α-Al2O3 in R-3c, Os on Al's site, in its lowest form at each charge / DFT-HSE06 (remark: the supercell may bias an open shell's anisotropy; not checked against measurements) / change in formation energy at a hydrostatic volume change of -1.5% (charge +1, Fermi level at the valence band top): 179 meV / change in formation energy at a hydrostatic volume change of +1.5% (charge +1, Fermi level at the valence band top): -170 meV / change in formation energy at -2% biaxial strain in the (001) plane (charge +1, Fermi level at the valence band top): 418 meV / change in formation energy at +2% biaxial strain in the (001) plane (charge +1, Fermi level at the valence band top): -200 meV / change in formation energy at -1% strain under uniaxial stress along [100] in the most favourable orientation (charge +1, Fermi level at the valence band top): 58 meV / change in formation energy at +1% strain under uniaxial stress along [100] in the most favourable orientation (charge +1, Fermi level at the valence band top): -44 meV
In in I4/mmm, tetragonal, body-centred tetragonal structure, in shear on (011) along [100], other stresses relaxed / DFT-r2SCAN (remark: this method missed its lab check; in r2SCAN the structure is unstable, or nearly so, even before it's strained; so low a stress is rough, and there may be a later peak; the functionals may not fail in the same way; earlier instabilities weren't tested; the crystal gives way abruptly) / ideal shear strength (first peak of the true stress): 0.29 GPa
amorphous indium gallium oxide with an atomic In:Ga ratio of 1:2, O atom (bonded to 1 In and 2 Ga; 3.22 Å from the defect) at an O vacancy (charge +2; the missing O was bonded to 1 In and 2 Ga; nearest metals In at 2.1 Å, Ga at 2.2 Å, Ga at 2.4 Å, Ga at 3.0 Å and Ga at 3.7 Å) / DFT-r2SCAN (remark: not checked against measurements; a learned potential made the glass; includes a lasting rearrangement of the glass; without the cell's charged background, about 0.2 eV higher per unit of positive charge; with the core hole its sign may differ) / initial-state O 1s binding-energy shift (relative to its element's mean in the defect-free film): 0.11 eV / initial-state O 1s binding-energy shift (relative to the same atom without the defect): -0.41 eV
NH3-facilitated reaction of water with SiH(OH)2-SiH3 (a silicon cluster model) that breaks the Si–Si bond in aqueous solution, 3 further explicit waters, etchant at 1 mol/L, associative path / ωB97M-V/C-PCM//B3LYP-D4 (remark: this method missed its lab check) / Gibbs energy of the reactant complex relative to the separated reactants (25 °C): 16.4 kJ/mol / Gibbs energy of the first intermediate relative to the separated reactants (adduct, 25 °C): 52.6 kJ/mol / Gibbs energy of the second intermediate relative to the separated reactants (adduct, 25 °C): 44.8 kJ/mol / Gibbs energy of the third transition state relative to the separated reactants (Si-Si breaks, 25 °C): 47.2 kJ/mol / Gibbs energy of the third intermediate relative to the separated reactants (with the bond broken and a new group on the center, 25 °C): 16.0 kJ/mol / Gibbs energy of the fourth transition state relative to the separated reactants (H transfer, 25 °C): 22.0 kJ/mol